First-principles data

Compound, Space group, Case, measured, Functional, Remark, Result
uranium oxide UO2, #225, -, -, PBEsol, doubtful, density of states within about 0.4 eV of the Fermi energy 1.484 states/eV per atom; near-E_F spin polarization 86.43 %
intermetallic CaMgAuIn, #12, "(110) facet, 8.2 Å thick", -, r2SCAN, -, calculated energy band gap 0.00 eV
ordered Sr0.5Ca0.5Al2O4, #44, "neutral Al self-interstitial, 42-atom supercell, elemental reference states", -, PBEsol, -, formation enthalpy 3.93 eV
GdNbO4, C2/c, "(110) surface, 4.8 Å film", -, PBEsol, -, largest on-site spin moment 6.814 Bohr magnetons
strontium gold silicide SrAu6Si, #166, "(11-20) facet, 10.1 Å thick", -, BEEF-vdW, doubtful: it includes the strain energy of another functional's geometry, surface energy 0.73 J/m²
alpha-MoO3, Pnma, "Ge substituting for Mo, 25% Ge", "undoped MoO3 (orthorhombic layer structure, Pbnm, Pnma): band gap 3.05 eV (298 K)", HSE06, doubtful, calculated maximum gap around the Fermi energy 1.203 eV
intermetallic FePtPdNi, #160, "(11-20) facet, 8.0 Å thick", -, PBEsol, -, mean distance to the closest neighbouring atom 2.514 Å; film thickness (nucleus to nucleus) 6.705 Å; shortest interatomic distance 2.400 Å
Hf2Zr3N4, P-3m1, -, -, PBEsol, -, average volume per atom 12.9 A^3/atom